Computed values

LiBaOH in P4/nmm, Zn_Li, 1 in 8 by r²SCAN+rVV10 (remark: doubtful: the moment doesn't fit the electron count, so bands are partly filled on this k-mesh) → net spin magnetic moment per cell 0.852 μ_B, max. atomic spin moment m_s 0.092 μ_B
Ba2V3O9 in P21, Se substituting for O (site 9 of 9), 1 in 18 by DFT-PBEsol → net spin magnetic moment per cell 2 μ_B, max. atomic spin moment m_s 0.706 μ_B
WMo3S4Te4 in P-6m2, Bi_S (next to 3 Mo), 1 in 16 by rVV10 (remark: doubtful) → net spin magnetic moment per cell 0.259 μ_B, max. atomic spin moment m_s 0.056 μ_B
MgGa2SnN4 in Pm, neutral Mg vacancy, 32-atom cell by DFT-r2SCAN → net spin magnetic moment per cell 2 μ_B, max. atomic spin moment m_s 0.661 μ_B
RbAg2FeV2O8 in P-3, neutral Rb-on-Ag antisite, 42-atom cell by DFT-PBEsol (remark: not the ground state) → net spin magnetic moment per cell 15 μ_B, max. atomic spin moment m_s 3.788 μ_B
stannite Cu2ZnSiTe4 in I-42m, Mo substituting for Zn, 1 in 4 by DFT (LDA) (remark: doubtful: the moment doesn't fit the electron count, so bands are partly filled on this k-mesh) → net spin magnetic moment per cell 1.775 μ_B, max. atomic spin moment m_s 1.004 μ_B
Cd4Hg3S6Se in R3m, neutral Cd vacancy (site 2 of 4), 42-atom cell by DFT-PBEsol (remark: doubtful: the moment doesn't fit the electron count, so bands are partly filled on this k-mesh) → net spin magnetic moment per cell 0.666 μ_B, max. atomic spin moment m_s 0.088 μ_B
monoclinic aluminum orthoniobate, Sn_Nb, 25% Sn by WC → net spin magnetic moment per cell 1 μ_B, max. atomic spin moment m_s 0.411 μ_B
lithium manganese(II) phosphate in Cmcm, V_P^{0}, 28-atom cell by BLYP (remark: not the ground state) → net spin magnetic moment per cell 15 μ_B, max. atomic spin moment m_s 3.460 μ_B
ordered Ba0.25Sr0.75O in Pm-3m, As_O (next to 6 Sr), 1 in 16 by BEEF-vdW → net spin magnetic moment per cell 0.999 μ_B
Fr3MnO4 in Imm2, S substituting for O (6-fold site), 1 in 16 by r²SCAN+rVV10 → net spin magnetic moment per cell 8 μ_B, max. atomic spin moment m_s 1.556 μ_B
CaWO4 in I41/a, Sc substituting for W, 1 in 8 by DFT-r2SCAN → net spin magnetic moment per cell 3 μ_B, max. atomic spin moment m_s 0.613 μ_B
Mg2CdZnO4 in Pm, Ag_Cd (site 1 of 2), 1 in 4 by DFT-PBEsol → net spin magnetic moment per cell 1 μ_B, max. atomic spin moment m_s 0.314 μ_B
ScSbO4 in I41md, neutral Sc-on-Sb antisite, 24-atom cell by vdW-DF-cx → net spin magnetic moment per cell 1.917 μ_B, max. atomic spin moment m_s 0.506 μ_B
ordered InSe0.5S0.5 in P-6m2, P_Se, 25% P by DFT (LDA) (remark: doubtful) → net spin magnetic moment per cell 0.000 μ_B, max. atomic spin moment m_s 0.000 μ_B
MgCd2SSe2 in P3m1, Bi_Se (next to 3 Cd and 3 Mg), 1 in 18 by DFT-PBEsol (remark: doubtful: the moment doesn't fit the electron count, so bands are partly filled on this k-mesh) → net spin magnetic moment per cell 0.778 μ_B, max. atomic spin moment m_s 0.174 μ_B
Cd5ZnSTe5 in P3m1, V_Cd^{0} (site 3 of 5), 36-atom cell by r²SCAN+D4 (remark: doubtful: the moment doesn't fit the electron count, so bands are partly filled on this k-mesh) → net spin magnetic moment per cell 0.946 μ_B, max. atomic spin moment m_s 0.161 μ_B
SrB2MnO6 in R-3, Se_O, 1 in 24 by DFT-PBEsol → net spin magnetic moment per cell 12 μ_B, max. atomic spin moment m_s 2.562 μ_B
Fr2MnCl4 in I4/mmm, S substituting for Cl (next to 1 Mn), 1 in 16 by DFT-r2SCAN → net spin magnetic moment per cell 1 μ_B, max. atomic spin moment m_s 4.527 μ_B
Ba4Bi2O in P2_1/m, V_O^{0}, 28-atom cell by DFT-r2SCAN → net spin magnetic moment per cell 0.001 μ_B, max. atomic spin moment m_s 0.048 μ_B
Sr2Bi2O5 in P2_1/m, Zn_Bi (site 2 of 2), 1 in 8 by optPBE-vdW → net spin magnetic moment per cell 1 μ_B, max. atomic spin moment m_s 0.341 μ_B
In2Ga2AlN5 in Cm, N_i^{0}, 30-atom cell by DFT-PBEsol → net spin magnetic moment per cell 1.074 μ_B, max. atomic spin moment m_s 0.253 μ_B
Ba2CuF6 in Cmce, V_F^{0} (3-fold site), 36-atom cell by DFT-r2SCAN → net spin magnetic moment per cell 3 μ_B, max. atomic spin moment m_s 0.695 μ_B
potassium metatantalate in C2/m, Ti_Ta (5-fold site), 25% Ti by DFT (LDA) → net spin magnetic moment per cell 1 μ_B, max. atomic spin moment m_s 0.184 μ_B
Mn2FeMoO6 in R3, Cl_O (site 1 of 2), 1 in 24 by DFT-HSE06 (remark: doubtful) → net spin magnetic moment per cell 43 μ_B, max. atomic spin moment m_s 4.446 μ_B
Mg6CrNiO8 in P4/mmm, Ni_Mg^{0} (site 2 of 3), 32-atom cell by DFT-HSE06 → net spin magnetic moment per cell 12.89 μ_B, max. atomic spin moment m_s 3.509 μ_B
manganese aluminum in Pm-3m by DFT-HSE06 (remark: doubtful) → net spin magnetic moment per cell 56.54 μ_B
Zr2Sn2S5Se3 in P3m1, As_S (site 4 of 5), 1 in 20 by optB86b-vdW (remark: doubtful: the moment doesn't fit the electron count, so bands are partly filled on this k-mesh) → net spin magnetic moment per cell 0.610 μ_B, max. atomic spin moment m_s 0.130 μ_B
FrOsF6 in R-3, F_i^{0}, 24-atom cell by DFT-PBEsol → net spin magnetic moment per cell 8 μ_B, max. atomic spin moment m_s 1.475 μ_B
LiNbTe2 in P6_3/mmc, Nb_Te^{0}, 32-atom cell by DFT-PBEsol (remark: doubtful: the moment doesn't fit the electron count, so bands are partly filled on this k-mesh) → net spin magnetic moment per cell 0.894 μ_B, max. atomic spin moment m_s 0.399 μ_B
RbK2Bi in Fm-3m, Ba_Rb, 1 in 8 by DFT-PBEsol (remark: doubtful: the moment doesn't fit the electron count, so bands are partly filled on this k-mesh) → net spin magnetic moment per cell 0.750 μ_B, max. atomic spin moment m_s 0.092 μ_B
spinel nickel orthogermanate, P_Ge, 1 in 8 by DFT-PBEsol → net spin magnetic moment per cell 31 μ_B, max. atomic spin moment m_s 1.548 μ_B